DFT results

amorphous HfO2 with 6.7 OH per nm², Ta atom (bonded to 5 N, and to O of the surface) of intact adsorbed Ta(NMe2)5, coverage 0.84 per nm² | PBEsol ΔSCF on r²SCAN+rVV10 geometries (remark: not checked against measurements; one small patch, and a learned potential made the glass; a bond of the surface opens; less sure for a transition metal in a compound) | core-level Ta 4f7/2 binding-energy shift (relative to Ta bonded to 5 N in gaseous Ta(NMe2)5): -0.07 eV
hydroxyl-covered hexagonal La$_2$O$_3$(0001) bearing 10.0 OH groups per square nanometer, Ta atom (in C8H20N2OTa; bonded to 2 N and O, and to 2 O of the surface) of the adsorbed product of the step O-Ta(NtBu)(NEt2)2* + H2O → O-Ta(NtBu)(NEt2)(OH)* + HNEt2 (earlier: Ta(NtBu)(NEt2)3 binds at O-H and loses NEt2 as HNEt2), coverage 0.83 per nm² | HSE06 ΔSCF on r²SCAN+rVV10 geometries (remark: not checked against measurements; one of several forms of this termination; the surface is metastable, as it has a lower form; the product may have lower forms; a little less sure, as it converged slowly; less sure for a transition metal in a compound) | core-level Ta 4f7/2 binding-energy shift (relative to Ta bonded to 4 N in gaseous Ta(NtBu)(NEt2)3): -0.74 eV
α-cristobalite SiO2(101) with 4.9 single silanols per nm², Ta atom (in a molecule with no bond to the surface; bonded to 5 N) of intact adsorbed Ta(NMe2)5, coverage 0.61 per nm² | r²SCAN ΔSCF on r²SCAN+rVV10 geometries (remark: not checked against measurements; at best metastable, as a reacted form is lower; less sure for a transition metal in a compound) | core-level Ta 4f7/2 binding-energy shift (relative to Ta bonded to 5 N in gaseous Ta(NMe2)5): 0.05 eV | initial-state part of the Ta 4f7/2 shift (relative to Ta bonded to 5 N in gaseous Ta(NMe2)5): 0.58 eV | final-state (screening) part of the Ta 4f7/2 shift (relative to Ta bonded to 5 N in gaseous Ta(NMe2)5): -0.53 eV
bare θ-TaN(0001), ending in Ta, surface Ta atom (bonded to 3 N, and to Cl of the adsorbate; level with the adsorbate-free surface's top heavy atom; one of 6 alike) beside reacted MoCl5 (split into Cl2Mo (on Ta) and 3 × Cl (on Ta)), coverage 1.12 per nm² | PBEsol ΔSCF on r²SCAN+rVV10 geometries (remark: its lab check passed, but had no case like this; the surface is metastable, as it has a lower form; other products may be lower) | core-level Ta 4f7/2 binding-energy shift (relative to the substrate's own line): -0.44 eV
bare NiSi (010) substrate (Pnma axes, b < a, c), Ta atom (bonded to 5 N) of intact adsorbed Ta(NMe2)5, coverage 0.44 per nm² | PBEsol ΔSCF on r²SCAN+rVV10 geometries (remark: not checked against measurements; the thin slab distorts; the surface is metastable, as it has a lower form; at best metastable, as a reacted form is lower; less sure for a transition metal in a compound) | core-level Ta 4f7/2 binding-energy shift (relative to Ta bonded to 5 N in gaseous Ta(NMe2)5, after adding the adsorbate-free surface's work function): 0.58 eV
clean TiN(100), Ta atom (in Cl4Ta; bonded to 4 Cl, and to N of the surface) of the adsorbed product of the step TaCl5 → TaCl4* + Cl*, coverage 0.86 per nm² | PBEsol ΔSCF on r²SCAN+rVV10 geometries (remark: not checked against measurements; the product may have lower forms; less sure for a transition metal in a compound) | core-level Ta 4f7/2 binding-energy shift (relative to Ta bonded to 5 Cl in gaseous TaCl5, after adding the adsorbate-free surface's work function): -6.61 eV
β-Si3N4(0001) with 6.0 NH2 and 6.0 NH per nm², Ta atom (in a molecule with no bond to the surface; bonded to 5 N) of intact adsorbed Ta(NMe2)5, coverage 0.67 per nm² | PBEsol ΔSCF on r²SCAN+rVV10 geometries (remark: not checked against measurements; less sure for a transition metal in a compound) | core-level Ta 4f7/2 binding-energy shift (relative to Ta bonded to 5 N in gaseous Ta(NMe2)5): -0.78 eV
bare Si(100), with buckled dimers (p(2×2)), Ta atom (in C12H29N3Ta; bonded to 3 N, and to Si of the surface) of reacted Ta(NtBu)(NEt2)3 (split into C12H29N3Ta (on Si) and C4H10N (on Si)), coverage 0.42 per nm² | HSE06 ΔSCF on r²SCAN+rVV10 geometries (remark: not checked against measurements; other products may be lower; less sure, as electrons probably drifted into a level that the hole pulls down; less sure for a transition metal in a compound) | core-level Ta 4f7/2 binding-energy shift (relative to Ta bonded to 4 N in gaseous Ta(NtBu)(NEt2)3): 0.74 eV
clean Cu(111) surface, Ta atom (in Cl4Ta; bonded to 4 Cl, and to 4 Cu of the surface) of the adsorbed product of the step TaCl5 → TaCl4* + Cl*, coverage 1.14 per nm² | r²SCAN ΔSCF on r²SCAN+rVV10 geometries (remark: not checked against measurements; the product may have lower forms; less sure for a transition metal in a compound) | core-level Ta 4f7/2 binding-energy shift (relative to Ta bonded to 5 Cl in gaseous TaCl5, after adding the adsorbate-free surface's work function): -4.60 eV | initial-state part of the Ta 4f7/2 shift (relative to Ta bonded to 5 Cl in gaseous TaCl5, after adding the adsorbate-free surface's work function): -1.34 eV | final-state (screening) part of the Ta 4f7/2 shift (relative to Ta bonded to 5 Cl in gaseous TaCl5, after adding the adsorbate-free surface's work function): -3.26 eV